{"compound": "BiPbPd", "space_group": "P2₁3, cubic", "method": "DFT-r2SCAN", "mass density [g cm⁻³]": 11.13, "decomposition energy (negative if stable) [meV/atom]": 66, "cohesive energy E_c [eV per atom]": 3.21, "density of states at the Fermi level [per eV per atom]": 0.57}
{"compound": "Mo₃IrBiO₁₂", "space_group": "P2₁/c, monoclinic", "method": "DFT-r2SCAN", "mass density [g cm⁻³]": 4.63, "cohesive energy E_c [eV per atom]": 5.33}
{"compound": "InRbO₂", "space_group": "C2/c, monoclinic", "method": "DFT-r2SCAN", "mass density [g cm⁻³]": 3.30, "decomposition energy (negative if stable) [meV/atom]": 193, "cohesive energy E_c [eV per atom]": 3.74}
{"compound": "KYS2", "space_group": "R-3m", "method": "r²SCAN+rVV10", "mass density [g cm⁻³]": 3.13, "decomposition energy (negative if stable) [meV/atom]": -213, "cohesive energy E_c [eV per atom]": 5.06}
{"compound": "Zr₇C₂N₆", "space_group": "P4₃32, cubic", "method": "DFT-PBEsol", "mass density [g cm⁻³]": 6.52, "decomposition energy (negative if stable) [meV/atom]": 154, "density of states at the Fermi level [per eV per atom]": 0.20}
{"compound": "Cu₈Cs", "space_group": "P-3m1, trigonal", "method": "r²SCAN+rVV10", "mass density [g cm⁻³]": 5.63, "decomposition energy (negative if stable) [meV/atom]": 86, "cohesive energy E_c [eV per atom]": 3.67, "density of states at the Fermi level [per eV per atom]": 0.40}
{"compound": "kotoite-type Mg₃B₂O₆", "method": "DFT-r2SCAN", "mass density [g cm⁻³]": 3.12, "decomposition energy (negative if stable) [meV/atom]": -10, "cohesive energy E_c [eV per atom]": 6.01, "measured": "density = 3.1 g/cm³ (kotoite, measured specific gravity)"}
{"compound": "Ir₃Pd₆CsTe₁₈", "space_group": "P-31m, trigonal", "method": "r²SCAN+rVV10", "mass density [g cm⁻³]": 8.29, "decomposition energy (negative if stable) [meV/atom]": 31, "cohesive energy E_c [eV per atom]": 3.78, "density of states at the Fermi level [per eV per atom]": 0.40}
{"compound": "TlSb3(N3)12", "space_group": "P1", "method": "r²SCAN+rVV10", "mass density [g cm⁻³]": 3.32, "cohesive energy E_c [eV per atom]": 3.97}
{"compound": "Ta₂₆SrC₂₇", "space_group": "P-3m1, trigonal", "method": "DFT-r2SCAN", "mass density [g cm⁻³]": 13.93, "cohesive energy E_c [eV per atom]": 8.28, "density of states at the Fermi level [per eV per atom]": 0.294}
{"compound": "Zn₂Ir₅Ta", "space_group": "I4/mmm, tetragonal", "method": "DFT-PBEsol", "mass density [g cm⁻³]": 18.77, "decomposition energy (negative if stable) [meV/atom]": 19, "density of states at the Fermi level [per eV per atom]": 0.40}
{"compound": "Ti₈N₈H", "space_group": "F-43m, cubic", "system": "nonmagnetic calculation", "method": "DFT-r2SCAN", "mass density [g cm⁻³]": 5.33, "cohesive energy E_c [eV per atom]": 6.28, "density of states at the Fermi level [per eV per atom]": 0.414}
{"compound": "Al₁₆Ag₁₅SbTe₈S₂₄", "space_group": "P1, triclinic", "system": "nonmagnetic calculation", "method": "r²SCANh", "mass density [g cm⁻³]": 4.37}
{"compound": "Ti₄Sc₃Mn₅O₁₆", "space_group": "P2/m, monoclinic", "method": "DFT-r2SCAN", "mass density [g cm⁻³]": 4.37, "decomposition energy (negative if stable) [meV/atom]": 55, "cohesive energy E_c [eV per atom]": 6.22, "density of states at the Fermi level [per eV per atom]": 0.20}
{"compound": "VK₃O₄", "space_group": "Pnma, orthorhombic", "method": "DFT-r2SCAN", "mass density [g cm⁻³]": 2.77, "decomposition energy (negative if stable) [meV/atom]": -149, "cohesive energy E_c [eV per atom]": 4.70}
{"compound": "GaInO₃", "space_group": "Pnma, orthorhombic", "method": "DFT-r2SCAN", "mass density [g cm⁻³]": 7.35, "decomposition energy (negative if stable) [meV/atom]": 58, "cohesive energy E_c [eV per atom]": 4.66}
{"compound": "MgRb₂O₂", "space_group": "Ibam, orthorhombic", "method": "r²SCAN+rVV10", "mass density [g cm⁻³]": 4.06, "decomposition energy (negative if stable) [meV/atom]": 10, "cohesive energy E_c [eV per atom]": 3.72}
{"compound": "Hg₈GdP₁₅", "space_group": "P1, triclinic", "method": "r²SCAN+rVV10", "mass density [g cm⁻³]": 6.86, "decomposition energy (negative if stable) [meV/atom]": 123, "cohesive energy E_c [eV per atom]": 2.68}
{"compound": "Ba4Fe3Cr(SO4)8", "space_group": "P1", "method": "r²SCAN+U", "mass density [g cm⁻³]": 3.81, "decomposition energy (negative if stable) [meV/atom]": 78}
{"compound": "Bi₇Te₅", "space_group": "P-3m1, trigonal", "method": "r²SCAN+rVV10", "mass density [g cm⁻³]": 8.39, "cohesive energy E_c [eV per atom]": 2.69, "density of states at the Fermi level [per eV per atom]": 0.317}
{"compound": "ZrBeTe", "space_group": "P-3m1, trigonal", "method": "r²SCAN+rVV10", "mass density [g cm⁻³]": 6.01, "decomposition energy (negative if stable) [meV/atom]": 241, "cohesive energy E_c [eV per atom]": 4.65, "density of states at the Fermi level [per eV per atom]": 0.71}
{"compound": "AlPt₃Fe₂", "space_group": "Pmmm, orthorhombic", "method": "DFT-r2SCAN", "mass density [g cm⁻³]": 14.27, "decomposition energy (negative if stable) [meV/atom]": 20, "cohesive energy E_c [eV per atom]": 5.57, "density of states at the Fermi level [per eV per atom]": 0.38}
{"compound": "BaHf6Ta2Sb4S24", "space_group": "P1", "method": "DFT-r2SCAN", "mass density [g cm⁻³]": 4.94, "decomposition energy (negative if stable) [meV/atom]": 28, "cohesive energy E_c [eV per atom]": 4.99}
{"compound": "Sr₃C₄Te", "space_group": "C2/m, monoclinic", "method": "DFT-r2SCAN", "mass density [g cm⁻³]": 3.85, "decomposition energy (negative if stable) [meV/atom]": 28, "cohesive energy E_c [eV per atom]": 5.36}
{"compound": "NaBa3PS3Br4", "space_group": "P63", "method": "r²SCAN+rVV10", "mass density [g cm⁻³]": 3.74, "decomposition energy (negative if stable) [meV/atom]": 137, "cohesive energy E_c [eV per atom]": 4.08}
{"compound": "TiSi₂P₄", "space_group": "R3m, rhombohedral", "method": "DFT-r2SCAN", "mass density [g cm⁻³]": 2.72, "decomposition energy (negative if stable) [meV/atom]": 77, "cohesive energy E_c [eV per atom]": 4.36}
{"compound": "Ir₂Mo", "space_group": "P2₁/m, monoclinic", "method": "DFT-r2SCAN", "mass density [g cm⁻³]": 18.35, "decomposition energy (negative if stable) [meV/atom]": -11, "cohesive energy E_c [eV per atom]": 6.99, "density of states at the Fermi level [per eV per atom]": 0.51}
{"compound": "Be₃Ir₄V", "space_group": "Pmmn, orthorhombic", "method": "DFT-r2SCAN", "mass density [g cm⁻³]": 15.08, "decomposition energy (negative if stable) [meV/atom]": 32, "cohesive energy E_c [eV per atom]": 6.21, "density of states at the Fermi level [per eV per atom]": 0.24}
{"compound": "KSbO3", "space_group": "Pm-3m", "method": "r²SCAN+rVV10", "mass density [g cm⁻³]": 5.62, "decomposition energy (negative if stable) [meV/atom]": 71, "cohesive energy E_c [eV per atom]": 4.23}
{"compound": "Al₃Ir₄ZrBa", "space_group": "P4/mmm, tetragonal", "method": "DFT-r2SCAN", "mass density [g cm⁻³]": 10.76, "decomposition energy (negative if stable) [meV/atom]": 173, "cohesive energy E_c [eV per atom]": 5.97, "density of states at the Fermi level [per eV per atom]": 0.43}
{"compound": "Na₂Se₂O₅", "space_group": "P2₁/m, monoclinic", "method": "DFT-r2SCAN", "mass density [g cm⁻³]": 3.45, "decomposition energy (negative if stable) [meV/atom]": -36, "cohesive energy E_c [eV per atom]": 3.70}
{"compound": "ordered Rb₀.₇₅Li₀.₂₅Si", "space_group": "P2₁3, cubic", "method": "r²SCAN+rVV10", "mass density [g cm⁻³]": 2.45, "decomposition energy (negative if stable) [meV/atom]": 42, "cohesive energy E_c [eV per atom]": 3.05}